Calculated properties

Formula & Space group & Case & Method & Remark & Result \\
\hline
LiBa$_2$RuO$_6$ & Fm$\bar{3}$m & - & r²SCAN & - & Debye temperature Θ$_D$ from the average sound velocity 401.6 K \\
α-NbO$_2$ & I4$_1$/a & sheared by +2.4% between the [001] and [110] axes & GGA-PBEsol & without LO-TO splitting & ω$_{max}$(Γ) 747 cm-1 \\